First-principles data

formula  functional  remark  energy of the substitutional O above the most stable state of O there [eV]  energy of the interstitial O above the most stable state of O there [eV]
O transport along the Σ11 (332)/[1-10] symmetric tilt grain boundary in face-centred cubic Cu  DFT (PBEsol)  the same calculation in r2SCAN missed its lab check  0.44  0.00